r²SCAN with half a core hole gives an O atom (of a hydroxyl; neighbours In at 2.10 Å (which has 5 O), In at 2.10 Å (6 O); H at 0.990 Å; 0.99 Å from the defect) at interstitial H (charge +1; as a hydroxyl; nearest metals Ga at 2.5 Å, In at 2.7 Å, In at 2.7 Å, In at 2.8 Å and Zn at 3.1 Å) in low-density non-crystalline InGaZnO4 (mass density 5.53 g/cm³) (remark: such values missed their lab check; a learned potential made the glass) an O K-edge NEXAFS onset shift referenced to the same atom without the defect of 1.25 eV and an O K-edge XAS spectral centroid relative to that of the same atom in the absence of the defect of 1.57 eV.